## bare Cu(111), reaction [C5H4N]* + Ru(chd)(CO)3 → [C5H4N]Ru(chd)(CO)2* + CO (Ru(chd)(CO)3 = tricarbonyl(1,3-cyclohexadiene)ruthenium) at a full inhibitor layer of pyridine (bound by pyridine → C5H4N* + ½ H2; 4.7 per nm²), 1.48 nm² cell, gas at 10 Pa
transition-state theory on rev-vdW-DF2//r²SCAN+rVV10 results
remark: not checked against measurements; a surface atom is drawn up, over an unknown barrier; from a constrained structure, not a true saddle; the final products' energy is unknown; with estimated vibrations
log10 of the site-normalized net reaction rate in s⁻¹ at 150 °C, with competing channels neglected: -35.5
log10 of the site-normalized net reaction rate in s⁻¹ at 250 °C, with competing channels neglected: -28.7
log10 of the site-normalized net reaction rate in s⁻¹ at 350 °C, with competing channels neglected: -24.1